First-principles data

intermetallic Hf₂Nb₂In (I4/mmm, no. 139) by r2SCAN → shortest Nb–Nb distance 2.86 Å, closest Hf–Nb contact distance 2.95 Å, closest Hf–In contact distance 3.07 Å
SmCrO₄ (samarium chromate(V)) (I4₁22, no. 98) by r2SCAN+U → in-plane electron effective mass m*ab 7.9 m0, effective electron mass in the c direction 2.1 m0
A15 V3Au (Pm-3n) by r2SCAN → Fermi-level DOS including spin-orbit effects 1.20 per eV per atom
C₆H₆IN (P3₂, no. 145) by r2SCAN+rVV10 → elastic stiffness constant C15 1.4 GPa
Y₂Au₅Si₃ (yttrium gold silicide) (Cmc2₁, no. 36) by r2SCAN → cell volume per atom 19 Å^3/atom
Mg₆NiCoO₈ (magnesium nickel cobalt oxide) (P4/mmm, no. 123) by r2SCAN+U → energy separation to the next valence band of the same spin 0.07 eV
intermetallic Sc₂RuRh (P4/mmm, no. 123) by r2SCAN → R at λ = 450 nm 37 %, R at λ = 550 nm 40 %, R at λ = 633 nm 45 %, R at λ = 650 nm 46 %
Cu₅Al₂Si (copper aluminum silicide) (I4/mmm, no. 139) by r2SCAN → density of states at the Fermi level 0.27 per eV per atom
C₅HF₄N (Pnma, no. 62) by r2SCAN+rVV10 → me* 2.90 m0
intermetallic Ni₃Pt₂ (R-3m, no. 166) by r2SCAN → number of 3d electrons per nickel atom in filled states 8.7, EF-referenced center of mass of the occupied Ni 3d partial DOS -2.16 eV, number of 5d electrons per platinum atom in filled states 9.0, EF-referenced center of mass of the occupied Pt 5d partial DOS -4.00 eV
C₁₃H₁₉N₃O₂ (P2₁, no. 4) by r2SCAN+rVV10 → effective mass of electrons along the crystallographic b axis 11 m0, electron effective mass me* at 3° from a 26 m0
intermetallic HfZrPt₄Al₂ (P-6m2, no. 187) by r2SCAN → reflection dip wavelength λ_dip 560 nm, reflectance at the local minimum of the reflection spectrum 35 %